Computed values

[r2SCAN] Ti2CuGa2 (space group #127): plasma frequency = 2.44 eV, rms Fermi velocity = 2.96 ×10⁵ m/s, resistivity times mean free path = 25.2 ×10⁻¹⁶ Ω m², lowest plasma frequency = 2.03 eV, highest plasma frequency = 3.11 eV, resistivity times mean free path along best axis = 14.9 ×10⁻¹⁶ Ω m²
[r2SCAN+U] BaYFe4O7 (space group #5): largest spin moment within a sphere = 3.54 μB, best other order less best altermagnet = -126 meV per magnetic atom
[r2SCAN] CaMgSi2P4 (space group #82): computed least direct gap slope with log volume = -0.17 eV, hydrostatic bulk modulus = 46.7 GPa
[r2SCAN] CaAu2Al2 (space group #129): states at Fermi level with spin-orbit coupling = 0.40 per eV per atom
[r2SCAN] YAu4Al8Si (space group #139): absorption of a small sphere in water (400 to 700 nm) = 15 μm²/μm³, absorption of a small sphere in water (700 to 1350 nm) = 7.7 μm²/μm³
[r2SCAN+U] FeInCr2O8 (space group #12): shear modulus = 46.5 GPa, Young's modulus = 119 GPa, Poisson ratio = 0.28, density = 4.39 g/cm³, hydrostatic bulk modulus = 81.1 GPa, universal anisotropy index = 0.46
[r2SCAN] KAlSi3O8 (space group #2): energy of formation = -3.05 eV per atom [experimental value: formation enthalpy = -3968.1 kJ/mol (microcline, 298 K)]
[r2SCAN] TiVRu2 (space group Fm-3m): electrons per atom (filled shells, Ti 3d) = 2.8, band centre from the Fermi level (filled shells, Ti 3d) = -3.08 eV, electrons per atom (filled shells, V 3d) = 3.7, band centre from the Fermi level (filled shells, V 3d) = -2.77 eV, electrons per atom (filled shells, Ru 4d) = 7.3, band centre from the Fermi level (filled shells, Ru 4d) = -3.44 eV
[r2SCAN+rVV10 shifted to the HSE06 gap] Li3YI6 (space group C2): refractive index at long wavelengths = 2.03, electronic permittivity = 4.14, refractive index at 589 nm = 2.11, birefringence at long wavelengths = 0.015, birefringence at 589 nm = 0.019, Abbe number = 20
[r2SCAN+rVV10] BaNiSi (space group #129): computed band gap = 0.00 eV
[r2SCAN+rVV10] RbLiTcCl6 (space group #163): mean Bader charge (Rb) = 0.89 e, mean Bader charge (Li) = 0.91 e, mean Bader charge (Tc) = 1.75 e, mean Bader charge (Cl) = -0.59 e
[r2SCAN+rVV10] K4Ce3PuS8 (space group R-3m): electrons per atom (filled shells, Pu 5f) = 5.3, band centre from the valence band top (filled shells, Pu 5f) = -1.16 eV, electrons per atom (filled shells, S 3p) = 4.8, band centre from the valence band top (filled shells, S 3p) = -3.14 eV
[r2SCAN] NiAg3Au12 (space group #123): electrons per atom (filled shells, Ni 3d) = 9.0, band centre from the Fermi level (filled shells, Ni 3d) = -0.88 eV, electrons per atom (filled shells, Ag 4d) = 9.9, band centre from the Fermi level (filled shells, Ag 4d) = -4.56 eV, electrons per atom (filled shells, Au 5d) = 9.8, band centre from the Fermi level (filled shells, Au 5d) = -4.34 eV
[r2SCAN] Ba2ScHO3 (space group #107): electrons per atom (filled shells, Ba 5p) = 5.9, band centre from the valence band top (filled shells, Ba 5p) = -10.85 eV, electrons per atom (filled shells, Sc 3d) = 1.4, band centre from the valence band top (filled shells, Sc 3d) = -1.77 eV, electrons per atom (filled shells, O 2p) = 5.2, band centre from the valence band top (filled shells, O 2p) = -1.28 eV
[r2SCAN] Pd5Ga6 (space group #71): states at the Fermi level = 0.35 per eV per atom
[r2SCAN] ZrTiSe3 (space group #12): plasma frequency = 2.38 eV, rms Fermi velocity = 3.35 ×10⁵ m/s, resistivity times mean free path = 31.0 ×10⁻¹⁶ Ω m², lowest plasma frequency = 1.49 eV, highest plasma frequency = 3.31 eV, resistivity times mean free path along best axis = 17.0 ×10⁻¹⁶ Ω m²